Simulation summary

crystal	case	functional	remark	⁶⁷Zn Fermi contact parameter a [MHz]	⁶⁷Zn anisotropic hyperfine constant b (A∥ = a + 2b) [MHz]
wurtzite ZnO	substitutional copper impurity at the zinc site neighboring a substitutional magnesium impurity at the zinc site, charge +1, spin 1, about C1 symmetry, nucleus: Zn with 4 O at 1.95 to 2.04 Å, 3.29 Å from the atom with the most spin	DFT-HSE06	the isotropic part lacks core polarization	-3.77	-0.43